Computed values

formula, space group, case, method, remark, result
beta-silicon nitride, -, "nitrogen interstitial (N_i), charge +2, spin 1/2, about Cs symmetry, nucleus: N with 1 N at 1.17 Å and 1 Si at 1.74 Å, part of the defect and with the most spin", r²SCAN on HSE06 geometries, -, ¹⁴N nuclear quadrupole coupling constant 4.14 MHz; Voronoi spin population of the atom 0.567 electrons
Zr5Ge3, P63/mcm, r2SCAN structure, PBEsol, -, average Fermi velocity 3.75 ×10⁵ m/s
gas-phase dissociative electron attachment e⁻ + Mo(iPrCp)H2 → Mo(iPrCp)H + H⁻, -, -, B2GP-PLYP-D3(BJ)//ωB97X-D3(BJ), not checked against measurements; a ground state's spin is unsure, thermochemical threshold E_th(0 K) 2.14 eV
a shorted capacitor of tetragonal (P4mm) PbZr0.5Ti0.5O3 (001) between Ag(001) electrodes, -, "17 cation planes thick, ending in (Zr,Ti)O2, ordered alloy, fcc Ag strained to fit the film, abrupt single-domain model, at the interface that the polarization points away from", r²SCAN+rVV10, not checked against measurements, "2D density of Ti(film)···Ag(electrode) close contacts 12.6 per nm²; smallest interatomic separation between film-side Ti and electrode-side Ag 3.29 Å; average Ti–Ag contact length (Ti in the film, Ag in the electrode) 3.29 Å"
a free-standing (101) film of 6 cation layers cut from polar orthorhombic (Pca21) ZrO2, -, "polar axis c, with 3 H2O taken up on each face and 1 × (H⁺ taken off on the positive face and H⁺ added on the negative face) per 37 Å² cell", r²SCAN+rVV10, not checked against measurements, "fraction of the bulk polar displacement present at the slab centre, along the bulk polar direction 106 %; magnitude of the in-plane cation–anion polar displacement at the film center 0.207 Å; polar shift of the cation sublattice against the anion sublattice at the slab center, toward the positive face 0.227 Å"
fcc Rh bicrystal with an asymmetric 52.2° Σ75 boundary (3 -4 0)∥(2 -11 10) and interstitial O at the boundary, -, "site ranked 116 of 164 from the most stable by a learned potential, 0.92 solute atoms per nm²", r²SCAN, -, minimum O-Rh internuclear distance 1.97 Å; Bader charge on the oxygen solute -0.89 e; V_Voronoi(O solute) 11.5 Å³
clean C54-TiSi2(001), -, "surface Ti atom (bonded to H and 8 Si, and to Ge of the adsorbate; level with the adsorbate-free surface's top heavy atom; one of 2 alike) beside intact adsorbed GeH4, coverage 0.64 per nm²", r²SCAN+rVV10, "the thin slab distorts; the surface is metastable, as it has a lower form; partly dissociated, with a bond stretched by over 18%; at best metastable, as a reacted form is lower", r(Ti-H) 1.87 Å; d_min(Ti–Si) 2.55 Å; largest bond length d(Ti–Si) 3.01 Å; Ti(surface)-Ge(adsorbate) bond distance 2.99 Å
amorphous InGaZnO4 (a-InGaZnO4), -, "In atom (bonded to 5 O; 2.65 Å from the defect) at interstitial H (charge -1; as a hydroxyl; nearest metals Zn at 2.4 Å, In at 2.6 Å, In at 2.6 Å, Zn at 2.8 Å and In at 3.2 Å)", r²SCAN, "such values missed their lab check, which had only other elements; a learned potential made the glass; it may ionize in a larger cell; metals trap two of the electrons, and in HSE06 such forms are almost never as stable as charge +1; includes a lasting rearrangement of the glass", ¹¹⁵In nuclear quadrupole coupling constant (C_Q) -258 MHz; quadrupolar asymmetry parameter η_Q 0.89